Calculations on a neutral Al-site vacancy in LaCr2Al20 in #227 (Wyckoff position 16c at (0, 0, 0), Al-rich limit) with DFT-r2SCAN yield a unrelaxed formation energy of 0.36 eV and a change of net moment of -0.5 μB. With r2SCAN+rVV10, we obtain for ZrNAt in #59 a calculated layer band gap of 1.19 eV, a calculated layer least direct gap of 1.22 eV and a calculated layer band gap with spin-orbit coupling of 0.70 eV. Calculations on the (110) surface of NiSiO3 in C2/c (ending in O over Ni and O, from the bulk band edges) with DFT-HSE06 yield an electron affinity of 3.5 eV. With r2SCAN with HSE06 band edges, we obtain for a Ca-site vacancy in orthorhombic CaSiN2 (crystallographic site 8c, frac. coords. [0.24, 0.51, 0.57]) an emission width at 300 K (electron capture at charge -1) of 0.63 eV. Calculations on Ti-site Na in rutile (TiO2) (under the most favorable growth conditions for the defect) with r2SCAN with HSE06 band edges (remark: further charges may be stable) yield a formation energy with Fermi level at valence band top (charge +1) of 4.82 eV, a formation energy with Fermi level at valence band top (charge 0) of 5.46 eV, a formation energy with Fermi level at valence band top (charge -1) of 6.49 eV and a formation energy with Fermi level at valence band top (charge -3) of 6.99 eV. Calculations on a self-trapped hole in Sr3ZnPdO6 in #167 with DFT-r2SCAN yield a trapping energy of 0.23 eV, a level above valence band of 0.71 eV and a distortion energy of 0.48 eV. Calculations on TaSiAs (100) in #129 (outermost layer TaSiAs, subsurface TaSiAs) with DFT-r2SCAN yield a work function of 4.5 eV. Calculations on the As self-interstitial in SrCuAs in #194 (under the most favorable growth conditions for the defect) with r2SCAN with HSE06 band edges (remark: further charges may be stable) yield a formation energy with Fermi level in mid gap of 1.53 eV. With DFT-HSE06, we obtain for Hf-site Ba neighboring Li in an interstitial position in m-HfO2 (remark: the host may rearrange around Ba_Hf–Li_i(+1)) a metastable transition level above valence band (+1/0) of 1.43 eV and a metastable transition level below conduction band (+1/0) of 4.25 eV. With r2SCAN+rVV10 with HSE06 band edges, we obtain for a P-site vacancy in In7AlP8 in #216 (16e Wyckoff site, (x, y, z) = (0.88, 0.88, 0.88)) a zero phonon line (hole capture at charge 0) of 1.05 eV, a relaxation energy (hole capture at charge 0) of 0.29 eV, a mean phonon energy (hole capture at charge 0) of 19 meV, a lower bound on the Huang Rhys factor (hole capture at charge 0) of 15.3, a classical barrier to nonradiative capture (hole capture at charge 0) of 0.50 eV and an emission peak if radiative (hole capture at charge 0) of 0.76 eV. With DFT-r2SCAN, we obtain for La5Ti4O15 (0001) in #165 (outermost layer La, subsurface 3 O) an outer atoms move out from slab middle (La) of -0.31 Å. With r2SCAN with HSE06 band edges, we obtain for a Zn-site vacancy in ZnS in #156 (on the 1b lattice site, (x, y, z) = (1/3, 2/3, 0.13)) an emission width at 300 K (electron capture at charge -1) of 0.35 eV. Calculations on Si in an interstitial position in tungstenite (WS2) in #194 with DD-RSH-CAM yield a transition level above valence band (+2/+1) of 0.90 eV and a transition level below conduction band (+2/+1) of 0.71 eV. Calculations on a N-site vacancy in C6H3N2SBr in #2 (site multiplicity 2, Wyckoff letter i, coordinates 0.31, 0.73, 0.94) with DD-RSH-CAM yield a transition level above valence band (+1/0) of 0.18 eV, a transition level below conduction band (+1/0) of 4.29 eV, a transition level above valence band (0/-1) of 3.54 eV and a transition level below conduction band (0/-1) of 0.94 eV. Calculations on a N-site vacancy in LiSi2N3 in #36 (site 4a: 0 0.23 0.57) with r2SCAN with HSE06 band edges (remark: further charges may be stable) yield a transition level above valence band (-1/-2) of 5.53 eV, a transition level below conduction band (-1/-2) of 0.98 eV, a transition level above valence band (-2/-3) of 5.70 eV and a transition level below conduction band (-2/-3) of 0.81 eV. Calculations on Y2Ni2Ga (101) in #71 (outermost layer half a plane of Ga, subsurface Y) with DFT-r2SCAN yield a surface energy of 1.5 J/m². Calculations on the (10-11) surface of D019 Ti3In in P63/mmc (ending in TiIn over 2 Ti) with DFT-r2SCAN yield an outer atoms move out from slab middle (In) of 0.04 Å and an outer atoms move out from slab middle (Ti) of -0.18 Å. With r2SCAN+rVV10 with HSE06 band edges, we obtain for a Cl-site vacancy in Cs5Nb2S4Cl9 in #71 (8l Wyckoff site, x = 0, y = 0.25, z = 0.13, chemical potential limit most favouring the defect) a formation energy with Fermi level in mid gap of 1.46 eV. With r2SCAN with HSE06 band edges, we obtain for the Pd self-interstitial in CdPdF6 in #148 (remark: further charges may be stable) a unpaired electrons (charge +3) of 1, a unpaired electrons (charge +2) of 2, a unpaired electrons (charge +1) of 3 and a unpaired electrons (charge 0) of 2. Calculations on the O self-interstitial in Ca6SnO8 in #225 with DFT-HSE06 yield a transition level above valence band (+2/+1) of 0.26 eV, a transition level below conduction band (+2/+1) of 4.64 eV, a transition level above valence band (+1/0) of 1.00 eV, a transition level below conduction band (+1/0) of 3.91 eV, a transition level above valence band (0/-1) of 3.46 eV and a transition level below conduction band (0/-1) of 1.45 eV. Calculations on the (10-11) surface of Ba3V2O3S4 in P63 (ending in BaS over S and, on the other side, ending in S over BaS) with DFT-r2SCAN yield a mean surface energy of 0.68 J/m² and a mean tensile surface stress averaged over directions of 0.0 N/m. With r2SCAN+rVV10, we obtain for KErTe2 (0001) in #166 (outermost layer half a plane of K, subsurface Te, from the bulk band edges) (remark: 4f levels left out) an ionization energy of 1.9 eV. Calculations on O-site F in CuAuGa2O4 in #187 (Wyck. 2h, x/a = 1/3, y/b = 2/3, z/c = 0.32) with r2SCAN with HSE06 band edges (remark: further charges may be stable) yield a transition level below conduction band (+1/0) of 0.05 eV. With DFT-r2SCAN, we obtain for the (010) face of calciborite (CaB2O4) (outermost layer O, subsurface Ca) a surface energy of 0.5 J/m². With RPA+ on r2SCAN's orbitals, we obtain for interstitial Ti (Ti_i) diffusion in rutile SnO2 (q = +3, unpaired electrons: 1) (remark: At the lowest form or the saddle a carrier is only weakly bound, and spreads over much of the supercell; r2SCAN's gap at that k-point is only 0.37 eV in one structure, and the RPA is unsure at small gaps; r2SCAN's own value at that k-point differs by 0.65 eV from that with the cell's usual sampling, so the defect's levels disperse or its state differs; The program warned of lost_moment; this method missed its lab check) a migration barrier (along [0 0 1]) of 0.88 eV. With DFT-r2SCAN, we obtain for Ba3Mn2WO9 (10-10) in #164 (outermost layer half a plane of O, subsurface BaMnO, 2 O and BaWO) an outer atoms move out from slab middle (O) of -0.06 Å. Calculations on O-site C in delafossite CuGaO2 in #166 with r2SCAN with HSE06 band edges yield a unpaired electrons (charge 0) of 2, a unpaired electrons (charge -1) of 1 and a unpaired electrons (charge -2) of 0.00. Calculations on the (001) face of Zr-umbite (K2ZrSi3O9·H2O) (outermost layer H, subsurface H, O, half a plane of O, Si, half a plane of O, KO and KO) with DFT-r2SCAN yield an outer atoms move out from slab middle (H) of -0.90 Å. Calculations on CaGa2As2O7 (0001) in #155 (outermost layer half a plane of Ca, subsurface 3 O) with DFT-r2SCAN yield a surface energy of 0.8 J/m². Calculations on GeTe in P3m1 with r2SCAN+rVV10 yield a layer step in vacuum level of 0.06 eV, a layer thickness between outermost nuclei of 1.55 Å, a layer strain when freed of -1.3 %, a layer spacing in the crystal of 4.59 Å and a shortest contact between layers of 3.81 Å. With r2SCAN with HSE06 band edges, we obtain for Ca-site Eu in Ca2ZrTiSi2O10 in #2 (under the most favorable growth conditions for the defect) (remark: further charges may be stable) a formation energy with Fermi level in mid gap of -0.43 eV. Calculations on Ta2Te3 (20-1) in #12 (outermost layer Te, subsurface Te and Te) with r2SCAN+rVV10 yield a cleavage energy of 22.8 meV/Å² and a tensile surface stress averaged over directions of 0.2 N/m.